Calculated properties

| Crystal | System | Method | Remark | Stable defect charge in the n-type limit (EF = E_CBM) of 4H-SiC [e] |
|---|---|---|---|---|
| interstitial C near the interfaces of SiO₂ on 4H-SiC(0001) and (000-1) | 2.1 Å into the amorphous SiO2 from interface 1, the Si face, (0001), of 4H-SiC against SiO2, bonded to 1 O at charge +2, bonded to 1 H + 1 O + 1 Si at charge -1 | HSE06 | one site in one model; shallow levels aren't counted; its rebonding leaves an atom further out short of a bond; the defect moves or rebonds away from this site; its depth differs with its charge | 0.00 |
| near-interface N_Si at a Si dangling-bond site (C_3 back-bonds) in the Al₂O₃ on 4H-SiC(0001) system | 0.9 Å deep in 4H-SiC, interface 1, Si-face (0001) 4H-SiC/Al₂O₃ | HSE06 | one site in one model; shallow levels aren't counted | 0.00 |